Calculated properties

With r2SCAN meta-GGA, we obtain for Au2Al2Se3Te (C2, No. 5) (remark: without LO-TO splitting) a top zone-centre optical mode of 365 cm^-1.

Calculations on In3Ga3SeS2Te3 (P1, No. 1) with rVV10 yield a length of lattice vector a of 6.699 Å, a unit-cell edge length b of 6.760 Å, a c-axis length of 8.367 Å, a ρ_calc of 5.133 g cm⁻³ and an average nearest-neighbor distance of 2.558 Å.